Computed values

Task: estimate the PET-OMat-S (machine-learned potential) result for Li<sub>2</sub>Na<sub>2</sub>K<sub>4</sub>TeSe<sub>3</sub> (Fmm2, no. 42).
Answer: transverse elastic wave velocity in the polycrystal 2.019 km s⁻¹ and θ<sub>D</sub>^el 217.4 K